First-principles data

According to SevenNet-l3i5 (machine-learned potential), InCuTe2 (I-42d, No. 122) (biaxial ε∥ = +1.5%, (100) plane) has an E_strained − E_unstrained of 1.998 meV per atom and a mean biaxial stress (tension positive) of 0.677 GPa.
At the PET-OMAD-S (machine-learned potential) level, Pd (Fm-3m) (+1% uniaxial strain along [111], other dimensions held) shows an E_strained − E_unstrained of 1.356 meV per atom and a σ_uniaxial (tensile > 0) of 2.860 GPa.
According to r2SCAN, TaNb3O8 (C222, No. 21) (biaxial ε∥ = +1%, (100) plane) has an E_strained − E_unstrained of 1.668 meV per atom and a mean biaxial stress (tension positive) of 2.471 GPa.
At the PBE+D3(BJ) level, GaIn5Te2Se4 (P3m1, No. 156) (biaxial ε∥ = +1.2%, (0001) plane) shows an E_strained − E_unstrained of 1.798 meV per atom and a mean biaxial stress (tension positive) of 0.797 GPa.